Calculated properties

Na2LiBiO4 (P2/c) by r2SCAN → net spin moment 0.00 Bohr magnetons per atom